Computed values

Calculations on ordered In<sub>0.2</sub>Ga<sub>0.8</sub>P<sub>0.4</sub>Sb<sub>0.6</sub> [R3m] (at a pressure of 4 GPa) with r2SCAN yield a V/N of 25 Å³ per atom.
With HISS, we obtain for Y2C electride [R-3m] (+3% shear strain between [11-20] and [1-100]) a theoretical electronic band gap of 0.0 eV. When unstrained Y2C (R-3m) is measured, the band gap is 0 eV (metallic, no gap).
With PET-OMat-S (machine-learned potential), we obtain for Y<sub>4</sub>ZnSi<sub>3</sub> [P4/mmm] a single-crystal elastic constant C44 of 18.64 GPa, a Voigt-Reuss-Hill Poisson ratio ν<sub>VRH</sub> of 0.375, a speed of sound (longitudinal, polycrystalline) of 4.434 km/s, a transverse wave speed c<sub>T</sub> in a polycrystalline solid of 1.985 km/s and a θ<sub>D</sub>^el of 238.5 K.
With r2SCAN, we obtain for NaRhS<sub>2</sub> [R-3m] a V/N of 18 Å³ per atom.
Calculations on Y<sub>2</sub>ScAu<sub>3</sub>O<sub>6</sub> [C2/m] with HSE06 yield a theoretical electronic band gap of 3.4 eV.
Calculations on ordered In<sub>0.4</sub>Al<sub>0.6</sub>As<sub>0.4</sub>Sb<sub>0.6</sub> [R3m] with r2SCAN+SOC yield a ΔH<sub>f</sub> of -0.3 eV atom⁻¹.
Calculations on Sb3AlN3P [P3m1] with r2SCAN (remark: doubtful: two programs disagree under PBEsol) yield a V/N of 21 Å³ per atom.
Calculations on Zr3In2Si [P4/mmm] with LDA yield a V/N of 19 Å³ per atom.
Calculations on ordered Ba<sub>0.5</sub>Sr<sub>0.5</sub>Cu<sub>2</sub>O<sub>2</sub> [I-4m2] with PBEsol yield an electron effective mass m* of 0.36 mₑ.
With HSE06, we obtain for B4CO4 [I-4] a V/N of 7 Å³ per atom.
Calculations on Ga<sub>2</sub>NP [P3m1] (biaxially strained by +2.4% in the (10-10) plane, cell otherwise fixed) with HSE06 yield a theoretical electronic band gap of 0.0 eV.
Calculations on BeMg3Te4 [Cm] with SCAN+rVV10 yield a V/N of 30 Å³ per atom.
With r2SCAN, we obtain for SrAs<sub>2</sub>SeS<sub>3</sub> [P1] (remark: doubtful) a direction-averaged hole mass m<sub>h</sub> (harmonic mean) of 1.308 mₑ.
Calculations on CoNi<sub>5</sub> [P4/mmm] (uniaxially strained by +0.8% along [110]) with MACE-MPA-0 (machine-learned potential) (remark: without LO-TO splitting) yield a highest phonon wavenumber at q = 0 (without LO–TO splitting) of 264 cm^-1.
Calculations on Hg<sub>5</sub>Zn<sub>2</sub>Te<sub>7</sub> [I-4m2] with HSE06 yield a theoretical smallest direct gap of 0.436 eV.
Calculations on Al<sub>2</sub>CS [P-4m2] with TASK yield a theoretical smallest direct gap of 2.129 eV.
Calculations on Ti<sub>3</sub>Cu<sub>4</sub> [I4/mmm] (uniaxially strained by +1% along [001]) with EAM (force field) (remark: doubtful: it relaxed to a cell whose proportions differ from the given one's by over 8%) yield a strain-induced change in total energy of 0.180 meV atom⁻¹ and a uniaxial stress (+ tensile, − compressive) of 0.394 GPa.
With PBEsol, we obtain for Li<sub>2</sub>BaTiO<sub>4</sub> [I-42m] (uniaxially strained by +0.75% along [001]) a static dielectric constant of 11.
With r2SCAN, we obtain for BaCu<sub>2</sub>HfS<sub>4</sub> [I222] (uniaxially strained by -2.4% along [100]) a minimum optical phonon frequency ω<sub>min</sub> at the Γ point (imaginary modes negative) of 24.30 cm^-1, a ⟨ε<sub>∞</sub>⟩ of 5.939 and a directionally averaged long-wavelength refractive index of 2.437.
With r2SCAN, we obtain for ordered Mg<sub>0.5</sub>Hg<sub>0.5</sub>ThN<sub>2</sub> [Pmm2] a ρ of 9.473 g/cm^3, a mean nearest-neighbor separation of 2.288 angstrom, a cell parameter a of 3.769 angstrom, a cell length b of 4.390 angstrom, a cell length c of 7.891 angstrom and a mean distance between the mercury site and the 4 closest atoms of 2.395 angstrom.
Calculations on CsIBr<sub>2</sub> [R-3m] with HSEsol yield a θ<sub>D</sub>^el of 107.0 K.
Calculations on Ge<sub>2</sub>Sn<sub>4</sub>SiC [Amm2] (uniaxially strained by -1.6% along [100]) with PBEsol yield a minimum optical phonon frequency ω<sub>min</sub> at the Γ point (imaginary modes negative) of 38.19 cm^-1.
With r2SCAN+D3(BJ), we obtain for Mg8SeSTe6 [Pm] a V/N of 31 Å³ per atom.
Calculations on Na<sub>2</sub>YAgBr<sub>6</sub> [R3] with PBEsol yield a ⟨ε<sub>∞</sub>⟩ of 3.327, a directionally averaged long-wavelength refractive index of 1.824 and a birefringence (n<sub>e</sub> − n<sub>o</sub>) of -0.140.